DFT results

Compound	Space group	System	Theory	Result
LiScS2	R-3m, no. 166	-	r2SCAN meta-GGA	volume 18.0 Å³/atom
hexagonal WC	P-6m2	+0.75% biaxial strain in the (10-10) plane	DFT (PBEsol)	lowest optical phonon at the zone centre (negative if imaginary) 571.4 cm⁻¹; electron-phonon coupling constant λ 0.150; electrons' mean free path at 300 K 25.12 nm